First-principles data

## amorphous In2O3, O atom (bonded to 3 In at 2.07 to 2.23 Å) (the lower in coupling of 2 such), defect-free, quenched sample 6
r2SCAN with semicore states results
remark: such values missed their lab check; a learned potential made the glass
C_Q(¹⁷O): 4.41 MHz

## amorphous In-Ga-Zn-O (In:Ga:Zn = 5:1:6), nearest metal to an H on metal at an O vacancy holding two H (charge 0)
LAK ΔSCF on r2SCAN geometries results
remark: not checked against measurements; a learned potential made the glass; some sites include a lasting rearrangement of the glass
average Zn 2p chemical shift at 6 zinc sites from the mean zinc binding energy in the defect-free film: 0.09 eV
Zn 2p CLS (min. of 6 Zn sites, site BE minus average Zn BE in the defect-free film): -0.13 eV
highest Zn 2p core-level shift among 6 Zn sites, relative to the mean Zn 2p binding energy of the defect-free film: 0.37 eV
Zn 2p XPS BE shift variability between sites where the probed atom is Zn (1 SD, n = 6): 0.20 eV
average Zn 2p binding energy of the 3 sites bonded to 3 O and 1 H minus the average for Zn in the defect-free film: 0.26 eV
average Zn 2p binding energy of the 3 sites bonded to 4 O and 1 H minus the average for Zn in the defect-free film: -0.08 eV

## reaction Co(acac)3* → Co(CH3C(O)CHC(CH2)O)(acac)2* + H* on Co/Si-terminated CoSi(100) precovered with 3.8 I per nm², 1.56 nm² cell, acac: acetylacetonate
rev-vdW-DF2 results
remark: this method missed its lab check on clean surfaces' barriers; the search may have missed a lower arrangement of the layer; any barrier to entering the layer is left out
ETS relative to the gas-phase reactant: -0.14 eV

## alpha-Al2O3 in R-3c, C on O's site next to Ge on Al's site, charge 0, spin 1/2, about C1 symmetry, nucleus: Al with 5 O at 1.86 to 2.05 Å and 1 C at 2.03 Å, 2.03 Å from the atom with the most spin
HSE06 results
aluminum-27 nuclear quadrupole coupling eQV_zz/h: -6.48 MHz
η_EFG: 0.27
atomic spin population (Voronoi partitioning): 0.041 electrons
site-projected net spin of s character (PAW sphere): 0.008 electrons
site-projected net spin of p character (PAW sphere): 0.015 electrons
d contribution to the site's PAW-sphere spin magnetisation: 0.008 electrons

## gas-phase protolysis Si(CH3)3(N(CH3)2) + CH3C(O)OH → Si(CH3)2(N(CH3)2)(OC(CH3)(O)) + CH4
ωB97X-D3(BJ) results
activation entropy ΔS‡ at 298 K and 1 bar for the singlet pathway from isolated reactants: -202.1 J/(mol K)
ZPE(TS) − ΣZPE(isolated reactants) for the singlet path: -2.1 kJ/mol

## amorphous In-Ga-Zn-O (In:Ga:Zn = 2:1:1), O atom (bonded to 2 In and 2 Zn; 3.11 Å from the defect) at an O vacancy with one H 2.6 Å away (charge -1; as H on metal; the missing O was bonded to 2 In and 2 Zn; the metals nearest to the vacant site are Zn at 1.6 Å, In at 1.9 Å, In at 2.1 Å, Zn at 2.5 Å and Zn at 3.5 Å)
HSE06 on r2SCAN geometries results
remark: such values missed their lab check; a learned potential made the glass; metals trap two of the electrons, and in HSE06 such forms are almost never as stable as charge +1
C_Q(¹⁷O): -3.58 MHz

## free-standing (001) slab of monoclinic (P21/c) ZrO2 with 6 cation layers, 2×1 in-plane supercell, bare slab, 2 Gd replacing Zr plus 1 O vacancy in a 54 Å² cell, dopants in the film's middle layers
r2SCAN on r2SCAN+rVV10 geometries results
remark: not checked against measurements; includes the doped film's leaving its phase
dopant solution energy (bixbyite Gd2O3 consumed, monoclinic ZrO2 formed): 0.169 eV per Gd
magnitude of the change in the vacuum-level step ΔE_vac due to doping: 0.02 eV

## 2H-AlN, Ir-for-Al substitution, net spin moment: 0 μB for charge +2, 1 μB for charge +1
r²SCAN results
remark: such values missed their lab check
spectral width of the emission at T = 0 K (e⁻ capture, initial q = +2): 0.51 eV

## the transition state of the gas-phase ligand exchange WH2Br3 + AlH3 → WH3Br2 + AlH2Br, doublet path
ωB97X-D3(BJ) results
imag. freq. (abs. value): 170 cm-1
tungsten–aluminum interatomic distance for the additional bond joining the reactants: 2.76 angstrom
W-Al Mayer bond order (extra bond between the reactants): 0.43
hydrogen–aluminum interatomic distance for the additional bond joining the reactants: 1.92 angstrom
H-Al Mayer bond order (extra bond between the reactants): 0.23
net charge of the first reactant fragment from Hirshfeld population analysis: 0.00 e

## gaseous SnH2(thf), name: dihydrido(tetrahydrofuran)tin
G0W0@ωB97X-D3(BJ)//ωB97X-D3(BJ) results
negative of the energy of occupied level 1 relative to vacuum, counted from the highest, degenerate levels grouped: 7.7 eV

## W replacing Al at the θ-CuAl2(001)/WC-type TaN(0001) coincidence interface (Al-terminated CuAl2, Ta-terminated TaN), most compressed Al site, solute density 1/1.08 nm⁻², coincidence cell 3:15, twist 15°, ε(TaN) = 0.1%, -3.7%
r²SCAN results
remark: not checked against measurements; an idealized interface, with no sites tried inside the TaN
solute segregation energy, referenced to a substitutional site in bulk CuAl2 (negative values favour segregation): -0.54 eV

## HfB2 in P6/mmm, interstitial Re diffusion
r²SCAN results
remark: not checked against measurements
migration energy in the (001) plane: 3.00 eV
migration barrier in all three dimensions: 3.20 eV
energy cost of the true interstitial over the most stable form, where it replaces a host atom on its site: 2.06 eV
interstitial migration energy Em along a path that never takes a substitutional site: 1.01 eV